When one Cl2 molecule in amorphous-phase TiSi2O6 is calculated with transition-state theory on PBE0-D3(BJ) on r²SCAN+rVV10 geometries (remark: not checked against measurements; a learned potential made the glass; may hold only below about 10^3 Pa; for the intact gas, which may also react with the glass; uncertain by an order of magnitude or more; a real film may be far more permeable; in some cells counted from a lower form of the glass, or a lower path may be missing), the log10 of the permeation coefficient in mol/(m·s·Pa) (low-pressure limit, 25 °C, median of 5 cells) is -49.3. We ran transition-state theory on PBE0-D3(BJ) on r²SCAN+rVV10 geometries on one N2 molecule in amorphous-phase MgSiO3 (remark: not checked against measurements; a learned potential made the glass; uncertain by an order of magnitude or more; a real film may be far more permeable; in some cells a lower path may be missing, or the top is approximate, as no saddle converged, or counted from a lower form of the glass, or one of the path's saddles is unconfirmed, so the barrier may be too low) and found that its log10 of the permeation coefficient in mol/(m·s·Pa) (low-pressure limit, 25 °C, median of 5 cells) is -69.9, its log10 of the permeation coefficient in mol/(m·s·Pa) (low-pressure limit, 200 °C, median of 5 cells) is -50.0, its log10 of the permeation coefficient in mol/(m·s·Pa) (low-pressure limit, 400 °C, median of 5 cells) is -39.8 and its log10 of the permeation coefficient in mol/(m·s·Pa) (low-pressure limit, 900 °C, median of 5 cells) is -29.4.